r2SCAN+U+rVV10 shifted to the HSE06 gap gives MgNiF6 in R-3m a refractive index in the long-wavelength limit of 1.65, an ε<sub>∞</sub> of 2.72, a refractive index at 589 nm of 1.70, a birefringence in the long-wavelength limit of 0.124, a birefringence at 589 nm of 0.141 and an Abbe coefficient of 17.
r2SCAN+rVV10 shifted to the HSE06 gap predicts that CsBi3Se5 in Pnma has a calculated absorption threshold measured from the band-gap energy of 0.16 eV, a direct absorption onset at α = 10 μm⁻¹ of 2.23 eV, an absorption coefficient at 589 nm from direct transitions of 6.8 per μm and a η<sub>max</sub> of an ideal 0.5 μm thick solar cell (direct transitions only) of 25.9 %.